DFT (r2SCAN) gives PbTmCuSe3 (Pnma) an electron effective mass along the b axis of 0.44 mₑ, an electron mass parallel to the c-axis of 0.49 mₑ and an electron effective mass along the a axis of 1.1 mₑ.